CdI2-type VTe2, freestanding sheet, 3-layer by PBE+D3(BJ) -> mean distance to the nearest neighbour 2.674 Å, height between the outermost atoms 16.36 Å, mean spacing of the layers 6.441 Å
orthorhombic SnSi2CGe2 (Imm2), (100) surface plane, thickness t = 3.6 Å by PBEsol -> mean distance to the nearest neighbour 2.135 Å, distance between the film's outermost nuclei 4.569 Å, shortest distance between two atoms 1.784 Å